{"formula": "Ga3AlN4", "sg": "P3m1", "case": "+3% biaxial strain in the (0001) plane", "xc": "PBEsol", "lowest ω_opt(Γ) (< 0 if imaginary) [cm^-1]": 109.3}
{"formula": "L12 Pt3Fe", "sg": "Pm-3m, cubic", "xc": "PBE", "remark": "not the ground state", "ρ [g/cm^3]": 17.79, "mean NN distance [angstrom]": 2.766, "lattice parameter a [angstrom]": 3.911, "mean distance d_avg of the 12 nearest atoms from the Pt site [angstrom]": 2.766, "experiment": "density = 18.41 g/cm³ (isoferroplatinum, calculated from X-ray cell), a = 3.9 Å (cP4)"}
{"formula": "BiInSe2Te", "case": "2D slab, isotropic in-plane strain of -1%", "xc": "PBE0@PBE", "remark": "doubtful", "E_vac − E_CBM [eV]": 4.2}
{"formula": "GeSi3O8", "sg": "P3", "xc": "rigid-ion Morse (force field)", "cell volume per atom [A^3/atom]": 18}